Crystal	Symmetry	Case	Functional	Average DOS within approximately ±0.4 eV of the Fermi level [states/eV per atom]
V2ZnN	R-3m, no. 166	Vac(Zn)[0] center, 28-atom cell	DFT (LDA)	0.684